Computed values

Q: What does HSE give for Ni$_{8}$N in Fm$\bar{3}$m, cubic (remark: doubtful: the cells may be in different spin or electronic states, so their differences needn't come from the stated change)?
A: The D(E) averaged from about 0.4 eV below to about 0.4 eV above E$_{F}$ is 0.407 states/eV per atom, the DOS spin polarization near E$_{F}$ is -68.88 % and the maximum local spin moment is 0.801 μ_B.

Task: estimate the r²SCAN result for a niobium substitutional on copper ($\mathrm{Nb_{Cu}}$) in triclinic CuWO$_{4}$ (1 out of 4) (remark: not the ground state).
Answer: D(E) averaged from about 0.4 eV below to about 0.4 eV above E$_{F}$ 0.305 states/eV per atom, total spin moment per cell 0.000 μ_B and maximum local spin moment 0.000 μ_B

Q: What does GAM give for a gallium substitutional on silicon ($\mathrm{Ga_{Si}}$) in Cu$_{7}$Si in Fm$\bar{3}$m, cubic (1 out of 4)?
A: The D(E) averaged from about 0.4 eV below to about 0.4 eV above E$_{F}$ is 0.260 states/eV per atom.

Q: What does BLYP give for L12 NbRu$_{3}$ in Pm$\bar{3}$m, cubic?
A: The D(E) averaged from about 0.4 eV below to about 0.4 eV above E$_{F}$ is 1.125 states/eV per atom.

Task: estimate the GGA-PBEsol result for VNiSi in P3m1, trigonal.
Answer: D(E) averaged from about 0.4 eV below to about 0.4 eV above E$_{F}$ 0.763 states/eV per atom, DOS spin polarization near E$_{F}$ -2.67 % and maximum local spin moment 0.377 μ_B

Task: estimate the HISS result for a neutral Hf vacancy in Hf4NiSi in I422 (24-atom cell).
Answer: D(E) averaged from about 0.4 eV below to about 0.4 eV above E$_{F}$ 0.663 states/eV per atom

Q: What does r2SCAN+SOC give for the neutral tellurium vacancy ($\mathrm{V_{Te}}$) (site 3 of 3) in a sheet of Ta$_{2}$Te$_{3}$ (supercell of 30 atoms)?
A: The D(E) averaged from about 0.4 eV below to about 0.4 eV above E$_{F}$ is 0.373 states/eV per atom.

Q: What does GGA-PBEsol give for a sulfur substitutional on arsenic ($\mathrm{S_{As}}$) in In$_{3}$AlAsSb$_{3}$ in P3m1, trigonal (1 out of 4)?
A: The D(E) averaged from about 0.4 eV below to about 0.4 eV above E$_{F}$ is 0.111 states/eV per atom.

Q: What does HSE give for a neutral Mg interstitial in Mg7Ga4 in P-6m2 (33-atom cell)?
A: The D(E) averaged from about 0.4 eV below to about 0.4 eV above E$_{F}$ is 0.272 states/eV per atom.

Q: What does r2SCAN+SOC give for a zirconium substitutional on tin ($\mathrm{Zr_{Sn}}$) in NiAs-type IrSn in P6$_{3}$/mmc, hexagonal (4.17% Zr doping)?
A: The D(E) averaged from about 0.4 eV below to about 0.4 eV above E$_{F}$ is 0.448 states/eV per atom.

Q: What does rMS-RPBEl give for a tin substitutional on indium ($\mathrm{Sn_{In}}$) in Sr$_{3}$MgIn in C2/c, monoclinic (1 out of 6)?
A: The D(E) averaged from about 0.4 eV below to about 0.4 eV above E$_{F}$ is 0.706 states/eV per atom.

Task: estimate the r²SCAN result for the neutral iron vacancy ($\mathrm{V_{Fe}}$) in Nb$_{6}$FeRh in Pm$\bar{3}$, cubic (supercell of 32 atoms).
Answer: D(E) averaged from about 0.4 eV below to about 0.4 eV above E$_{F}$ 0.867 states/eV per atom

Q: What does GGA-PBEsol give for a gold substitutional on silver ($\mathrm{Au_{Ag}}$) in ZrNi$_{4}$Ag in F$\bar{4}$3m, cubic (1 out of 4)?
A: The D(E) averaged from about 0.4 eV below to about 0.4 eV above E$_{F}$ is 0.759 states/eV per atom.

Task: estimate the vdW-DF-cx result for Al2TeS in P4/mmm.
Answer: D(E) averaged from about 0.4 eV below to about 0.4 eV above E$_{F}$ 0.351 states/eV per atom and AlTe–AlS mixing energy (Fm$\bar{3}$m endmembers as reference) 106.4 meV per atom

Q: What does MVS give for a germanium substitutional on gold ($\mathrm{Ge_{Au}}$) in L10 AuCu (25% Ge doping)?
A: The D(E) averaged from about 0.4 eV below to about 0.4 eV above E$_{F}$ is 0.287 states/eV per atom.

Task: estimate the GGA-PBEsol result for the neutral palladium vacancy ($\mathrm{V_{Pd}}$) in WPd$_{2}$Ag in P4/mmm, tetragonal (supercell of 32 atoms).
Answer: D(E) averaged from about 0.4 eV below to about 0.4 eV above E$_{F}$ 0.553 states/eV per atom

Q: What does r2SCAN+rVV10 give for NbMoS$_{3}$Se in Cm, monoclinic?
A: The D(E) averaged from about 0.4 eV below to about 0.4 eV above E$_{F}$ is 0.336 states/eV per atom, the DOS spin polarization near E$_{F}$ is 1.46 % and the maximum local spin moment is 0.271 μ_B.

Q: What does HSE03 give for SrRhPF in P4/nmm, tetragonal?
A: The D(E) averaged from about 0.4 eV below to about 0.4 eV above E$_{F}$ is 0.382 states/eV per atom.

Q: What does r2SCAN+rVV10 give for La$_{3}$Ir$_{7}$Rh$_{2}$ in C2/m, monoclinic?
A: The D(E) averaged from about 0.4 eV below to about 0.4 eV above E$_{F}$ is 0.824 states/eV per atom.

Task: estimate the r2SCAN+SOC result for the neutral hydrogen interstitial ($\mathrm{H_{i}}$) in Ni$_{5}$InTe in P4/mmm, tetragonal (supercell of 28 atoms).
Answer: D(E) averaged from about 0.4 eV below to about 0.4 eV above E$_{F}$ 0.594 states/eV per atom

Q: What does r²SCAN give for Pt substituting for Al in MnAl in P4/mmm (1 in 16)?
A: The D(E) averaged from about 0.4 eV below to about 0.4 eV above E$_{F}$ is 0.510 states/eV per atom, the DOS spin polarization near E$_{F}$ is -40.98 %, the total spin moment per cell is 42.45 μ_B and the maximum local spin moment is 2.820 μ_B.

Task: estimate the HSE result for MnWIr$_{6}$ in P$\bar{6}$m2, hexagonal (remark: not the ground state).
Answer: D(E) averaged from about 0.4 eV below to about 0.4 eV above E$_{F}$ 0.495 states/eV per atom, DOS spin polarization near E$_{F}$ 28.31 %, Voigt–Reuss–Hill shear modulus 187.3 GPa, E$_{VRH}$ 475.0 GPa, maximum zone-centre vibrational frequency of the computational cell 245.7 cm⁻¹ and maximum local spin moment 4.030 μ_B

Task: estimate the r2SCAN+rVV10 result for a neutral magnesium antisite on the iron site ($\mathrm{Mg_{Fe}}$) in Mg$_{2}$FeGa$_{3}$ in P6$_{3}$/mmc, hexagonal (supercell of 36 atoms).
Answer: D(E) averaged from about 0.4 eV below to about 0.4 eV above E$_{F}$ 0.351 states/eV per atom, DOS spin polarization near E$_{F}$ -31.39 %, total spin moment per cell 9.757 μ_B and maximum local spin moment 2.318 μ_B

Task: estimate the DFT-LDA result for PtZn7Ag in Fmm2.
Answer: D(E) averaged from about 0.4 eV below to about 0.4 eV above E$_{F}$ 0.245 states/eV per atom

Task: estimate the HISS result for a lead substitutional on tin ($\mathrm{Pb_{Sn}}$) (11-fold site) in Pd$_{2}$Sn in P$\bar{6}$2m, hexagonal (11.1% Pb doping) (remark: doubtful).
Answer: D(E) averaged from about 0.4 eV below to about 0.4 eV above E$_{F}$ 0.226 states/eV per atom

Q: What does HSE give for a neutral germanium antisite on the nickel site ($\mathrm{Ge_{Ni}}$) (4-fold site) in La$_{2}$Ni$_{3}$GaGe$_{4}$ in P$\bar{4}$m2, tetragonal (supercell of 30 atoms)?
A: The D(E) averaged from about 0.4 eV below to about 0.4 eV above E$_{F}$ is 0.268 states/eV per atom.

Task: estimate the r2SCAN+SOC result for a neutral W vacancy (site 3 of 3) in W3Rh5 in Amm2 (32-atom cell).
Answer: D(E) averaged from about 0.4 eV below to about 0.4 eV above E$_{F}$ 0.761 states/eV per atom

Q: What does HSE give for a neutral Ni vacancy in Zr2RhNiCu2In2 in P-4m2 (32-atom cell)?
A: The D(E) averaged from about 0.4 eV below to about 0.4 eV above E$_{F}$ is 0.441 states/eV per atom.

Q: What does HSE give for TaCu$_{2}$Al in P4mm, tetragonal?
A: The D(E) averaged from about 0.4 eV below to about 0.4 eV above E$_{F}$ is 0.288 states/eV per atom.

Q: What does GGA-PBEsol give for Pd$_{7}$Sn$_{4}$Pb$_{4}$ in Pm, monoclinic?
A: The D(E) averaged from about 0.4 eV below to about 0.4 eV above E$_{F}$ is 0.428 states/eV per atom and the Pd$_{7}$Sn$_{8}$–Pd$_{7}$Pb$_{8}$ mixing energy (P2/m endmembers as reference) is 15.49 meV per atom.

Task: estimate the GGA-PBEsol result for W$_{3}$Ru in Pm$\bar{3}$n, cubic.
Answer: D(E) averaged from about 0.4 eV below to about 0.4 eV above E$_{F}$ 0.943 states/eV per atom

Task: estimate the GGA-PBEsol result for the neutral hydrogen interstitial ($\mathrm{H_{i}}$) in Pt$_{3}$In in C2/m, monoclinic (supercell of 32 atoms).
Answer: D(E) averaged from about 0.4 eV below to about 0.4 eV above E$_{F}$ 0.600 states/eV per atom